Computed values

Ga2In2ScN5 in No. 8 | DFT-LDA | volume 13.3 Å³ per atom
ZnInScSe3 in No. 11 | DFT (PBEsol) | volume 24.5 Å³ per atom
Sn6SiGe3 in R3m | DFT (r2SCAN) | volume 29.8 Å³ per atom
Mo2ZrHfO10 in No. 2 | hybrid DFT (HSE06) (remark: doubtful: it relaxed to a cell whose proportions differ from the given one's by over 8%) | volume 17.3 Å³ per atom